Simulation summary

Calculations on Cd₃Ga₂O₆ (R3m, no. 160) with DFT-PBEsol yield an elastic constant C44 of 16.45 GPa.
Calculations on Pb₄Zr₂Sb₂O₁₃ (Imm2, no. 44) (at 9 GPa) with PET-MAD-S 1.6 (machine-learned potential) yield a volume of 13.7 Å³/atom.
Calculations on A-type Y₂O₃ (P3̄m1, no. 164) with rSCAN yield a hole mass (harmonic mean over directions) of 0.930 m_e.
Calculations on an isolated sheet of NiI₂ with DFT-PBEsol (remark: not the ground state) yield a lowest optical phonon at the zone centre (negative if imaginary) of 79.42 cm⁻¹.